PBEsol on HSE06 geometries run on monoclinic hafnium oxide in P2₁/c, No. 14, tungsten–silicon defect pair (W_Hf–Si_Hf), charge +1, spin 1/2, about C1 symmetry, nucleus: O with 1 W at 1.91 Å and 2 Hf at 2.23 to 2.28 Å, 1.91 Å from the atom with the most spin finished: ¹⁷O hyperfine coupling (A_xx + A_yy + A_zz)/3 = 2.05 MHz, anisotropic part b of the ¹⁷O hyperfine interaction (A∥ = a_iso + 2b) = -4.88 MHz, nuclear quadrupole coupling constant of ¹⁷O = 1.93 MHz, integrated spin magnetization in the atom's Voronoi volume = 0.029 electrons